Task: estimate the DFT-r2SCAN result for tetragonal PtNa$_2$H$_4$ (space group I4/mmm).
Answer: average self-force constant of Na 36 N/m, average self-force constant of Pt 370 N/m and average self-force constant of H 96 N/m

Task: estimate the r2SCAN+rVV10 result for LiNO2·H2O (space group P21/c).
Answer: average self-force constant of Li 67 N/m, average self-force constant of N 645 N/m, average self-force constant of H 251 N/m and average self-force constant of O 427 N/m